Compound  System  Functional  Remark  Energy of the relaxed post-impact slab and all outgoing species at rest, relative to the initial slab plus the isolated projectile [eV]
α-quartz SiO2(0001) with 9.7 geminal silanols per nm², after adding 5.6 HCl per nm²  one impact of a neutral 25 eV Ar atom, incident along the normal, on a line that passes 1.41 Å from Cl 2.6 Å above the top and 1.92 Å from H 2.7 Å above the top, slab at 0 K  PBEsol on r2SCAN geometries  not checked against measurements; a longer run might end differently; one trajectory, not a mean; too near zero to tell its sign  0.51
hydroxylated monoclinic HfO2(-111), with 2.3 terminal OH and 2.3 bridging OH per nm², after adding 3.1 HF per nm²  one impact of a neutral 25 eV Ar atom, incident along the normal, aimed at a point 0.1 Å from the highest Hf atom, on a line that passes 0.69 Å from F 0.3 Å above the top and 0.10 Å from Hf 1.6 Å below the top, slab at 0 K  r2SCAN  not checked against measurements; one trajectory, not a mean  3.33